formula & case & functional & result \\
\hline
gaseous C2F3I & name: trifluoroiodoethylene & ωB97M-V//ωB97X-D3(BJ) & proportion of I 5p character in the vertically ionised molecular orbital 44 %; proportion of C 2p character in the vertically ionised molecular orbital 35 %; proportion of F 2p character in the vertically ionised molecular orbital 16 %; fraction of the vertically ionized orbital outside the occupied free-atom shells 5 %; rms radius of the orbital vacated by ionization without geometry relaxation 1.9 Å \\
gaseous CBr2I2 & name: dibromodiiodomethane & ωB97M-V//ωB97X-D3(BJ) & proportion of I 5p character in the vertically ionised molecular orbital 96 %; proportion of Br 4p character in the vertically ionised molecular orbital 4 %; rms radius of the orbital vacated by ionization without geometry relaxation 2.3 Å \\
gaseous SnCl3I & name: trichloroiodotin & ωB97M-V//ωB97X-D3(BJ) & proportion of I 5p character in the vertically ionised molecular orbital 94 %; proportion of Cl 3p character in the vertically ionised molecular orbital 5 %; rms radius of the orbital vacated by ionization without geometry relaxation 1.6 Å \\
gaseous SiFI & name: fluoroiodosilylene & ωB97M-V//ωB97X-D3(BJ) & proportion of I 5p character in the vertically ionised molecular orbital 50 %; proportion of Si 3s character in the vertically ionised molecular orbital 23 %; proportion of Si 3p character in the vertically ionised molecular orbital 19 %; proportion of F 2p character in the vertically ionised molecular orbital 4 %; rms radius of the orbital vacated by ionization without geometry relaxation 2.0 Å \\